Calculations on MgZnHfO4 (Imma) with r²SCAN yield a calculated minimum direct band gap with spin-orbit coupling of 3.91 eV.
With r²SCAN+rVV10, we obtain for CoTaTe2 (P3m1) a calculated minimum direct band gap with spin-orbit coupling of 0.73 eV.